a single Sb adatom at a B step (with a triangular microfacet) of Hf(0001) | transition-state theory on r2SCAN+rVV10 with PBEsol's prefactor (remark: this method missed its lab check on barriers; the program warned about an electronic state; the slab's magnetism may be an artefact; the prefactor is assumed, and may be tenfold off) | single-path rate of adatom descent at the step via atomic exchange at 25 °C 2.2e+10 s⁻¹ | single-path rate of adatom descent at the step via atomic exchange at 100 °C 5.2e+10 s⁻¹
a single Sb adatom at an A step (with a square microfacet) of Pt(111) | transition-state theory on PBEsol (remark: the same calculation in r2SCAN+rVV10 missed its lab check on barriers; the prefactor is assumed, and may be tenfold off) | single-path rate of adatom descent at the step via atomic exchange at 25 °C 190 s⁻¹ | single-path rate of adatom descent at the step via atomic exchange at 100 °C 21000 s⁻¹ | single-path rate of adatom descent at the step via atomic exchange at 250 °C 4.2e+06 s⁻¹ | single-path rate of adatom descent at the step via atomic exchange at 400 °C 8.1e+07 s⁻¹
a single Pt adatom at a close-packed step of V(110) | transition-state theory on PBEsol (remark: the same calculation in r2SCAN+rVV10 missed its lab check on barriers; the program warned about an electronic state; the prefactor is assumed, and may be tenfold off) | single-path rate of adatom descent at the step via atomic exchange at 25 °C 790000 s⁻¹ | single-path rate of adatom descent at the step via atomic exchange at 100 °C 1.4e+07 s⁻¹ | single-path rate of adatom descent at the step via atomic exchange at 250 °C 3.8e+08 s⁻¹ | single-path rate of adatom descent at the step via atomic exchange at 400 °C 2.3e+09 s⁻¹
single Pd adatom at a square-microfacet (A-type) step on the Ag(111) surface | transition-state theory on r2SCAN+rVV10 (remark: this method missed its lab check on barriers; the prefactor is assumed, and may be tenfold off; only a scale, as the barrier is under 3 kT) | single-path rate of adatom descent at the step via atomic exchange at 400 °C 1.1e+11 s⁻¹
adsorbed Sb monomer at a type-B step (triangular microfacet) on Ru(0001) | transition-state theory on PBEsol (remark: the same calculation in r2SCAN+rVV10 missed its lab check on barriers; the prefactor is assumed, and may be tenfold off) | single-path rate of adatom descent at the step via atomic exchange at 25 °C 2.8e-05 s⁻¹ | single-path rate of adatom descent at the step via atomic exchange at 100 °C 0.067 s⁻¹ | single-path rate of adatom descent at the step via atomic exchange at 250 °C 480 s⁻¹ | single-path rate of adatom descent at the step via atomic exchange at 400 °C 65000 s⁻¹
single copper adatom at a close-packed step of Nb(110) | transition-state theory on PBEsol (remark: the same calculation in r2SCAN+rVV10 missed its lab check on barriers; the prefactor is assumed, and may be tenfold off) | single-path rate of adatom descent at the step via atomic exchange at 25 °C 0.040 s⁻¹ | single-path rate of adatom descent at the step via atomic exchange at 100 °C 21 s⁻¹ | single-path rate of adatom descent at the step via atomic exchange at 250 °C 26000 s⁻¹ | single-path rate of adatom descent at the step via atomic exchange at 400 °C 1.3e+06 s⁻¹
isolated Al adatom at an In-alloyed A-type step edge on Al(111) (In in alternate edge sites) | transition-state theory on PBEsol with r2SCAN+rVV10's prefactor (remark: the same calculation in r2SCAN+rVV10 missed its lab check on barriers; the adatom is metastable, as it's lower once it enters or rearranges the surface; the added element's arrangement is assumed; the prefactor is assumed, and may be tenfold off; only a scale, as the barrier is under 3 kT) | single-path rate of adatom descent at the step via atomic exchange at 25 °C 1.8e+11 s⁻¹ | single-path rate of adatom descent at the step via atomic exchange at 100 °C 3.2e+11 s⁻¹ | single-path rate of adatom descent at the step via atomic exchange at 250 °C 6.4e+11 s⁻¹ | single-path rate of adatom descent at the step via atomic exchange at 400 °C 9.4e+11 s⁻¹
single Sn adatom at a square-microfacet (A-type) step on the Pd(111) surface | transition-state theory on RPBE with PBEsol's prefactor (remark: the same calculation in r2SCAN+rVV10 missed its lab check on barriers; the slab's magnetism may be an artefact; the prefactor is assumed, and may be tenfold off) | single-path rate of adatom descent at the step via atomic exchange at 25 °C 8.8e+07 s⁻¹ | single-path rate of adatom descent at the step via atomic exchange at 100 °C 6.4e+08 s⁻¹ | single-path rate of adatom descent at the step via atomic exchange at 250 °C 6.2e+09 s⁻¹ | single-path rate of adatom descent at the step via atomic exchange at 400 °C 2.2e+10 s⁻¹